Computed values

DFT (PBEsol) run on MgHgZn4Te6 [P3m1] finished: volume = 29.8 Å³/atom
r2SCAN meta-GGA run on Ba4Mg3Zn [P4/mmm] finished: volume = 39.7 Å³/atom